Compound  Case  Functional  Remark  Result
amorphous Al2O3 with 7.2 OH per 100 Å² of surface  reaction SiPh(OMe)3 → SiPh(OMe)2* + OMe* (SiPh(OMe)3 = trimethoxy(phenyl)silane), simulation cell cross-section 2.22 nm²  r2SCAN+rVV10  one patch of a glass that a learned potential made; the slab has a lower form  partial charge of the reacting Al atom at the transition state from Bader analysis 2.59 e; partial charge of the reacting Si atom at the transition state from Bader analysis 3.24 e
α-cristobalite SiO2(101) surface with a single-silanol density of 4.9 nm⁻²  reaction O-AlMeCl* + H2O + H2O → O-AlCl(OH)* + CH4 + H2O (co-reactant's ligand exchange; following O-H* + AlMe2Cl → O-AlMeCl* + CH4; the grafted Al is bonded to one O and one OH of the surface), periodic surface cell, 1.63 nm²  r2SCAN+rVV10  -  QTAIM (Bader) charge of the reacting Al atom at the transition state 2.53 e; QTAIM (Bader) charge of the reacting C atom at the transition state -0.73 e
H/AlN(0001), with the reaction site excluded from the H coverage  reaction H2(g) + C2H5* → H* + C2H6(g) (exchange with a surface group; the molecule's H atom bonds to the surface group's C atom, and the rest of the molecule stays on the surface) at a surface Al atom, θ_H = 0.75 ML, neighbouring Al site occupied by H, cell area 1.00 nm²  r2SCAN+rVV10  the saddle covers only part of the step  QTAIM (Bader) charge of the reacting Al atom at the transition state 2.47 e; QTAIM (Bader) charge of the reacting C atom at the transition state -0.64 e
RuAl(110) with 1.0 Cl per nm² on its terrace  etch step *Al + *Cl → AlCl(g) (the Al is an adatom, and takes Cl from the terrace), 1.00 nm² cell  r2SCAN+rVV10  r2SCAN+rVV10's magnetism here may be an artefact  TS Bader partial charge on the reacting Al atom 1.44 e; TS Bader partial charge on the reacting Cl atom -0.82 e
clean (110) facet of W  reaction AlCl3 → AlCl2* + Cl* at a full inhibitor layer of (dimethylamino)trimethylsilane (bound by SiMe3(NMe2) → SiC5H14N* + ½ H2; 2.0 per nm²), less one molecule per cell,, simulation cell cross-section 1.48 nm²  r2SCAN+rVV10  -  partial charge of the reacting Al atom at the transition state from Bader analysis 1.76 e; partial charge of the reacting Cl atom at the transition state from Bader analysis -0.71 e
AlF3/α-AlF3(01-12) with one AlF3 unit added  ligand transfer F* + HBr → Br* + HF, which hands Br to the added Al atom (originally bonded to 5 F), 1.92 nm^2 surface supercell  r2SCAN+rVV10  -  TS Bader partial charge on the reacting Al atom 2.63 e; TS Bader partial charge on the reacting F atom -0.79 e; TS Bader partial charge on the reacting H atom 0.54 e; TS Bader partial charge on the reacting Br atom -0.57 e
clean (0001) facet of Ru  reaction AlMe3 → AlMe2* + Me* (AlMe3 = trimethylaluminium) at a full inhibitor layer of butanethiol (bound by BuSH → C4H9S* + ½ H2; 5.7 per nm²), less one molecule per cell,, simulation cell cross-section 1.57 nm²  r2SCAN+rVV10  -  partial charge of the reacting Al atom at the transition state from Bader analysis 2.20 e; partial charge of the reacting C atom at the transition state from Bader analysis -0.35 e
amorphous InGaZnO4 with 6.9×10¹⁴ OH/cm²  reaction O-AlMe(OiPr)* + H2O → O-Al(OH)(OiPr)* + CH4 (co-reactant's ligand exchange; following O-H* + AlMe2(OiPr) → O-AlMe(OiPr)* + CH4; the grafted Al is bonded to two O of the surface), periodic surface cell, 1.16 nm²  r2SCAN+rVV10  one patch of a glass that a learned potential made  QTAIM (Bader) charge of the reacting Al atom at the transition state 2.57 e; QTAIM (Bader) charge of the reacting C atom at the transition state -0.60 e; QTAIM (Bader) charge of the reacting O atom at the transition state -1.31 e; QTAIM (Bader) charge of the reacting H atom at the transition state 0.52 e